compound; space group; case; functional; remark; result
boron-doped SiGe (F-43m) with a dopant concentration of 7.3×10²⁰ atoms/cm³ (3.12% of the silicon replaced); -; atomically ordered alloy, neutral dopants on a regular lattice, r2SCAN cell of the dopant-free crystal, SOC off; LAK on r2SCAN geometries; not checked against measurements; "Fermi level penetration into the valence band (rigid bands of the pure host, same hole density) 0.289 eV; density of states at the Fermi energy for a rigid-band model of the pristine host with equal hole density 4.1e+21 per eV per cm³"
BN; F-43m, no. 216; Na_i, q = +1, defect density 1×10²⁰ cm⁻³, without phonon-carrier scattering; PBEsol (partly with r2SCAN force constants) + T-matrix and Boltzmann transport; "the same calculation in r2SCAN missed its lab check on dopants that give free carriers; the defect's scattering is probably a little low"; "mean phonon-defect scattering rate at 3 THz (force-constant perturbation only) 0.62 ns⁻¹; mean phonon-defect scattering rate at 4 THz (force-constant perturbation only) 2.1 ns⁻¹; mean phonon-defect scattering rate at 6 THz (force-constant perturbation only) 13 ns⁻¹; mean phonon-defect scattering rate at 8 THz (force-constant perturbation only) 48 ns⁻¹; mean phonon-defect scattering rate at 12 THz (force-constant perturbation only) 200 ns⁻¹; mean phonon-defect scattering rate at 16 THz (force-constant perturbation only) 210 ns⁻¹"
SiH4 on unpassivated NiAl(110); -; molecular adsorbate, areal density 1.08 nm⁻²; RPBE; partly dissociated, with a bond stretched by over 18%; shortest interfacial Si-Ni bond, adsorbate Si to substrate Ni 2.34 Å
non-crystalline SiO2; -; reaction Si-O + H2S → Si-SH + H-O of one molecule with one Si-O bond, product state for one 1.63 Å Si–O bond chosen for a low-energy transition state, attacked Si bonded to 4 O, leaving O bonded to 2 Si with a bond angle of 117°; r2SCAN+rVV10; a learned potential made the glass; "net charge on the attacked Si by Bader partitioning 3.12 e; Bader charge on the leaving O atom -1.50 e; q_Bader(S of the molecule) -0.62 e; AIM charge on the hydrogen atom being transferred 0.68 e"
a-Al2O3/a-InGa3Zn2O8 interface with a nearby oxygen vacancy; -; 5.1 Å into the amorphous Al2O3 from interface 2, total charge 0, reaction: the O vacancy + H2 → 2 H on its cations; RPBE; "one path at one site in one model; the reactants have a lower arrangement; not checked against measurements"; "forward energy barrier 0.81 eV; reaction energy, ΔE -0.56 eV"
(10-10) face of AlN whose topmost Al atoms each carry one NH2 and whose topmost N atoms each carry one H; -; "band of the umbrella of CH3 bonded to C (mixed with the wag of CH2 bonded to C and N; 4 modes per cell) at the reacting site after the step N-H* + Hf(NEtMe)4 → N-Hf(NEtMe)3* + HNEtMe, simulation cell of 0.9 nm²"; rev-vdW-DF2; the product may have lower forms; intensity-weighted ⟨ν̃_harm⟩ 1347 cm^-1
diamond cubic Si; Fd-3m, no. 227; Hf_i, charge +1, spin 3/2, about Td symmetry, nucleus: Si with 4 Si at 2.34 to 2.36 Å, 4.54 Å from the atom with the most spin, mean of 12 alike; HSE06; the isotropic part lacks core polarization; "²⁹Si principal hyperfine coupling constant (smallest in magnitude) -4.96 MHz; ²⁹Si principal hyperfine coupling constant (intermediate in magnitude) -5.00 MHz; ²⁹Si principal hyperfine coupling constant of largest magnitude -5.26 MHz"
non-crystalline In–Ga–Zn oxide with [In]:[Ga]:[Zn] = 2:1:1; -; O atom (bonded to 2 In, 1 Ga and 1 Zn at 1.94 to 2.25 Å), pristine structure from quench run 6; LAK on r2SCAN geometries; "such values missed their lab check; a learned potential made the glass; the sign means little, as η is near 1"; C_Q(¹⁷O) 1.95 MHz
clean TiN(100) vs. amorphous Si3N4 (4.3 NH2/nm², 4.3 NH/nm²); -; "initial uptake of RuO4 after the inhibitor butylamine (100 Pa; a layer with a one-molecule gap in each cell wherever it stays), precursor partial pressure 10 Pa"; transition-state theory on rev-vdW-DF2//r2SCAN+rVV10 (no better than guessing on published processes); "this method missed its lab check on sticking probabilities; first steps on ideal surfaces, not a film's selectivity; one patch of a glass that a learned potential made; the limits are for a further step that takes 1 s or no time; the slab has a lower form; this approach missed its lab check on selectivity; uptake on Si3N4 is rough; uptake on TiN(100) is rough"; "log₁₀ of uptake rate on TiN(100) over Si3N4 (lower limit, 350 °C) 7.8; upper estimate of the log10 relative uptake rate, TiN (100) versus Si3N4, at 350 °C 10.1"
gas-phase dissociation NHMe⁺ (rearranged) → CH2=NH⁺ + H; -; parent molecule: methylaminyl radical; ωB97M-V//ωB97X-D3(BJ); not checked against measurements; dissociation energy at 0 K 5.19 eV
zinc-blende BP; F-43m, no. 216; C_i, defect charge +1, spin moment 1 μB, 1×10²⁰ defects per cm³, phonon-electron scattering not included; r2SCAN + T-matrix and Boltzmann transport; "this method missed its lab check on dopants that give free carriers; leaves out scattering by the defect's spin or reorientation"; "phonon thermal conductivity degradation (T = 300 K) 59 %; extra thermal resistivity at T = 300 K 3.0 m K/kW"
ZB InP; -; Zn_In; r2SCAN+rVV10; -; "shortest Zn–P separation, defect charge -1 2.39 Å; Zn off-site displacement, q = -1 0.02 Å"
gaseous YI3; -; name: yttrium triiodide; B2GP-PLYP-D3(BJ)//ωB97X-D3(BJ); "not checked against measurements; probably a little low, as the bonds to iodine come out too short"; "vertical electron affinity (VEA) 1.60 eV; vertical detachment energy (VDE) of the anion 1.79 eV"
bulk monoclinic (P21/c) HfO2; -; clamped to the polar phase's lattice in its (001) plane, twofold axis a along the polar phase's long axis; r2SCAN+rVV10; not checked against measurements; energy relative to the polar phase at that lattice -40 meV per formula unit
amorphous InGaZnO4 (cooled at 3 K/ps); -; "O atom (neighbours Ga at 1.93 Å (which has 4 O), Ga at 1.98 Å (5 O), Zn at 2.06 Å (4 O), In at 2.33 Å (6 O); 2.44 Å from the defect) at an O vacancy (charge 0; the missing O was bonded to 1 In, 1 Ga and 2 Zn; nearest metals Zn at 1.4 Å, Zn at 1.7 Å, In at 2.3 Å, Ga at 2.7 Å and Ga at 3.1 Å)"; r2SCAN ΔSCF; "not checked against measurements; a learned potential made the glass; includes a lasting rearrangement of the glass"; O 1s core-level binding energy shift relative to the O average in the defect-free film 0.53 eV
amorphous Al2O3; -; one Ne atom, at one cell's bottleneck, in a ring of 6 Al and 6 O atoms, centred 0.68 Å from the nearest atom of the undisturbed glass, closest contact Ne to O 2.17 Å; rev-vdW-DF2 on r2SCAN+rVV10 geometries; "not checked against measurements; a learned potential made the glass; bonds of the glass change"; "energy barrier for permeation from the gas phase to the highest saddle point on the most favourable path through the glass 3.48 eV; ETS − E_min for diffusion (TS: highest point of the easiest path through the glass, min: lowest-energy site) 3.15 eV"
free-standing 2H-MoS2 monolayer with an adsorbed Ge atom; -; -; HSE06; "the carrier is lower when delocalised; such values missed their lab check"; "trap level Et − Ev (−1/0) 2.69 eV; trap depth Ec − Et (−1/0) -0.47 eV; defect level ε(0/-1) with respect to the vacuum level -3.68 eV"
gaseous As(SH)2; -; name: bis(sulfanyl)arsenic; PBE0-D3(BJ)//ωB97X-D3(BJ); not checked against measurements; "vertical ionization potential 7.56 eV; adiabatic IP 7.43 eV; vertical electron affinity (VEA) 0.92 eV; adiabatic electron affinity (EA_a) 1.68 eV; vertical detachment energy (VDE) of the anion 1.96 eV"
molybdenum (321) substrate carrying an adsorbed layer of atomic fluorine; -; A = 1.11 nm²; optB88-vdW//rev-vdW-DF2; -; "average formation energy per adsorbed species at 0.9 per square nanometre, relative to F2 in the gas phase -4.68 eV; average formation energy per adsorbed species at 3.6 per square nanometre, relative to F2 in the gas phase -4.68 eV; average formation energy per adsorbed species at 5.4 per square nanometre, relative to F2 in the gas phase -4.63 eV; average formation energy per adsorbed species at 7.2 per square nanometre, relative to F2 in the gas phase -4.47 eV; average formation energy per adsorbed species at 10.8 per square nanometre, relative to F2 in the gas phase -4.29 eV; average formation energy per adsorbed species at 16.2 per square nanometre, relative to F2 in the gas phase -3.97 eV"
gas-phase dissociation IrCp(CO)(SMe2) → IrCp(CO) + Me2S; -; -; PBE0-D3(BJ)//ωB97X-D3(BJ); "not checked against measurements; a ground state's spin is unsure"; bond dissociation energy (BDE) at 0 K 2.21 eV
reaction [Co(NH3)(H2O)5]³⁺ ⇌ [Co(NH3)(OH)(H2O)4]²⁺ + H⁺ in aqueous solution; -; -; PBE0-D3(BJ)/SMD//B3LYP-D4 with no outer waters and a literature proton hydration energy; "the same calculation in ωB97M-V/SMD missed its lab check; the method's mean absolute error on like measurements is 4.1 log units"; negative base-10 logarithm of the acid dissociation constant at 25 °C -3.9
CoSi2; Fm-3m, no. 225; cubic fluorite, shear plane (001), shear direction [100], all other σij = 0; r2SCAN; past the first instability in r2SCAN; "relative change in shear-plane spacing at 28% shear strain -3.2 %; relative change in shear-plane spacing at 29.1% shear strain -3.2 %; relative change in shear-plane spacing at 30.3% shear strain -3.4 %; relative change in shear-plane spacing at 31.5% shear strain -3.6 %"
TiIrGe; Pnma, no. 62; crystal structure from r2SCAN, cell edges b, a, c in order of increasing length; LAK; -; specific Sharvin conductance, (111) plane 0.419 ×10¹⁵ S/m²
a-Ga-Zn-O (cation ratio Ga:Zn = 1:5); -; "O atom (neighbours Ga at 1.88 Å (which has 4 O), Zn at 1.96 Å (4 O), Zn at 2.09 Å (4 O), Zn at 2.18 Å (4 O); 2.66 Å from the defect) at an O vacancy (charge +2; the missing O was bonded to 1 Ga and 2 Zn; nearest metals Zn at 2.3 Å, Zn at 2.6 Å, Zn at 2.7 Å, Zn at 2.7 Å and Ga at 3.1 Å)"; LAK ΔSCF on r2SCAN geometries; "not checked against measurements; a learned potential made the glass; includes a lasting rearrangement of the glass; without the cell's charged background, about 0.2 eV higher per unit of positive charge"; O 1s core-level binding energy shift relative to the O average in the defect-free film 0.29 eV